Computed values

1. monoclinic O5 Si1 Ti1 Zn1 (Cc): DFT (r2SCAN) (remark: signs depend on the cell's orientation) piezoelectric stress coefficient (e31) -0.77 C/m², piezoelectric stress coefficient (e32) -0.71 C/m², piezoelectric stress coefficient (e33) -1.75 C/m², piezoelectric stress coefficient (e35) 0.83 C/m²